Formula & Symmetry & Case & Theory & Remark & Net magnetic moment [μB/atom] \\
\hline
IrNi5 & P-62m & (10-10) facet, 11.3 Å thick layer & DFT (PBEsol) & - & 0.65 \\
ZrFeSb & P63mc & (11-20) facet, 6.5 Å thick layer & DFT (PBEsol) & - & 0.46 \\
YMnFeGe2 & - & (100) film, about 8 Å thick, with Re for the outermost Mn & r2SCAN meta-GGA & - & 0.66 \\
Co3Pd & I4/mmm & (100) surface, 3.6 Å film & HSE06 hybrid DFT & doubtful: the run may have ended in a false, metastable or unconverged electronic or spin state & 1.62 \\
Co2FeIn & Immm & - & HSE06 hybrid DFT & - & 1.71 \\
Ti3VRu2Si4 & Amm2 & - & r2SCAN meta-GGA & - & 0.11 \\
FeCoAl2 & - & (110) slab, ~8 Å thick, outermost Co replaced by Pt & r2SCAN meta-GGA & - & 0.34 \\
MnGa3 & P42/mnm & (100) facet, 12.3 Å thick layer & DFT (PBEsol) & - & 0.21 \\
Y8RuCu2 & - & (110) slab, ≈10-Å-thick layer with the outermost Y substituted by Lu, indices in the ordered crystal's lattice basis & r2SCAN meta-GGA & - & 0.14 \\
WCo3 & - & (100) slab, t_film ≈ 8 Å, surface ∥ parent {0001}_hex, Ir replacing the outermost Co & HISS & - & 0.53 \\
ScFe4As2 & P42/mnm & - & DFT-LDA & - & 0.77 \\
Co4Ga3Ge & P4/mmm & (110) facet, 4.0 Å thick layer & DFT (PBEsol) & - & 0.24 \\
Co2AgAl4 & R3m & (11-20) facet, 7.0 Å thick layer & WC & - & 0.30 \\
Zr3VSe8 & R-3m & - & rVV10 & - & 0.09 \\
Nb2Co3Zn2 & R-3m & (10-11) surface, 10.7 Å film & r2SCAN+rVV10 & - & 0.21 \\
Co3Cu & P4/mmm & - & PBEsol+SOC & - & 1.19 \\
IrCo6Ni5 & Immm & (001) surface, 15.7 Å film & r2SCAN meta-GGA & - & 1.34 \\
Ni3AgCu4 & Pmm2 & - & DFT-LDA & - & 0.00 \\
CuAuO2 & P63/mmc & (10-10) surface, 7.7 Å film & DFT (PBEsol) & - & 0.00 \\
BaCoGe & P4/nmm & - & r2SCAN meta-GGA & - & 0.11 \\
VPd2Zn & P4/mmm & (110) facet, 7.7 Å thick layer & MS-B86bl & - & 0.51 \\
VIn4 & Im-3m & - & r2SCAN meta-GGA & - & 0.20 \\
NiF3 & - & (11-20) slab, approximately 10 Å thick & HSE06 hybrid DFT & - & 0.25 \\
Fe2P2O7 & C2/m & - & PBEsol+SOC & - & 0.73 \\